Computed values

With r²SCAN, from the optical spectrum, we obtain for Mg₂Pb (Pnma) a conduction-electron plasma energy of 3.56 eV.
Calculations on PtTe (R3̄m) with r²SCAN, from the optical spectrum yield a conduction-electron plasma energy of 6.21 eV.
Calculations on Hg₂Cd (I4/mmm) (wavelength: 633, thickness: 10) with r²SCAN, from the optical spectrum yield a conduction-electron plasma energy of 7.50 eV.
With r²SCAN, from the optical spectrum, we obtain for LuNiGe₂ (Cmcm) a conduction-electron plasma energy of 4.74 eV.
Calculations on ZrCu₂Be (Fm3̄m) (wavelength: 633, thickness: 10) with PBE, from the optical spectrum yield a conduction-electron plasma energy of 4.28 eV.
With r²SCAN, from the optical spectrum, we obtain for Pd₃PtIn₄ (Im3̄m) a conduction-electron plasma energy of 7.37 eV.
With r²SCAN, from the optical spectrum, we obtain for NaPtB (Pbam) a conduction-electron plasma energy of 4.30 eV.
With r²SCAN, from the optical spectrum, we obtain for OsIrP (F4̄3m) a conduction-electron plasma energy of 8.62 eV.
Calculations on cubic Laves phase ThRu₂ with r²SCAN, from the optical spectrum yield a conduction-electron plasma energy of 3.01 eV.
Calculations on HfNbTe (P4/nmm) (wavelength: 633, thickness: 10) with r²SCAN, from the optical spectrum yield a conduction-electron plasma energy of 2.92 eV.
Calculations on HgTi2Si2N5 (R-3m) with r²SCAN+rVV10, from the optical spectrum yield a conduction-electron plasma energy of 4.37 eV.
With r²SCAN, from the optical spectrum, we obtain for Li2Mg2HgCd5 (R-3m) a conduction-electron plasma energy of 6.93 eV.
Calculations on CaZnIn (P6₃/mmc) with r²SCAN, from the optical spectrum yield a conduction-electron plasma energy of 5.55 eV.
With PBEsol, from the optical spectrum, we obtain for NiSiTe (F4̄3m) (wavelength: 633, thickness: 10) a conduction-electron plasma energy of 2.26 eV.
With r²SCAN, from the optical spectrum, we obtain for SrMgIn8 (P4/m) a conduction-electron plasma energy of 5.70 eV.
Calculations on SbP (R3m) with r²SCAN, from the optical spectrum yield a conduction-electron plasma energy of 1.96 eV.